Simulation summary

Q: What does r²SCAN with independent particles and G0W0's gap, where absorption reaches 1 per μm give for hexagonal SnMgLaH (space group P6̄m2, #187)?
A: The photon energy at α = 1 × 10⁴ cm⁻¹ is 1.27 eV.

Q: What does r²SCAN with independent particles and HSE06's gap, where absorption reaches 1 per μm give for LiCa3NbN4 (space group P-1) (remark: by direct transitions alone, 0.18 eV above the indirect gap)?
A: The photon energy at α = 1 × 10⁴ cm⁻¹ is 3.32 eV.